* CsAgInAlTe4 in P31, temperature: 300: Boltzmann equation in PET-MAD, on a structure that the potential relaxed and DFT didn't ratio of coherences' conductivity κC to total lattice thermal conductivity at 300 K (Boltzmann equation, machine-learned force field) 21.00 %, fraction of the scattering of heat-carrying phonons arising from four-phonon (4ph) processes at 300 K in a Boltzmann transport calculation with a machine learning interatomic potential (MLIP) 10.0 %, MFP below which phonons contribute 50% of κ_lat at 300 K (ML potential, BTE) 44.0 nm, aa component of the lattice thermal conductivity tensor at 300 K (phonon Boltzmann equation, ML interatomic potential) 0.60 W m-1 K-1, b-axis lattice thermal conductivity at 300 K (machine-learned interatomic potential, phonon BTE) 0.60 W m-1 K-1, κL along c at 300 K (MLIP-BTE) 0.62 W m-1 K-1
* SnGeO4 in Cmmm, temperature: 300: Boltzmann equation in PET-MAD, on a structure that the potential relaxed and DFT didn't ratio of coherences' conductivity κC to total lattice thermal conductivity at 300 K (Boltzmann equation, machine-learned force field) 0.82 %, fraction of the scattering of heat-carrying phonons arising from four-phonon (4ph) processes at 300 K in a Boltzmann transport calculation with a machine learning interatomic potential (MLIP) 3.9 %, MFP below which phonons contribute 50% of κ_lat at 300 K (ML potential, BTE) 63.8 nm, aa component of the lattice thermal conductivity tensor at 300 K (phonon Boltzmann equation, ML interatomic potential) 24.80 W m-1 K-1, b-axis lattice thermal conductivity at 300 K (machine-learned interatomic potential, phonon BTE) 33.46 W m-1 K-1, κL along c at 300 K (MLIP-BTE) 38.08 W m-1 K-1